First-principles data

* perovskite SrTiO3, (110) film clamped to the lattice of BaSnO3, space group Cc, pseudocubic axes a ≤ b, single domain at 0 K and fixed strain: DFT-LDA (remark: the same calculation in r2SCAN+rVV10 missed its lab check; the cell is polar, so this may be a frozen ferroelectric's response; omits the quantum motion that keeps real SrTiO3 non-polar) mean static permittivity 48.5, static permittivity normal to the film 43.8, static permittivity along a 54.1, static permittivity along b 54.1, static permittivity along c 37.3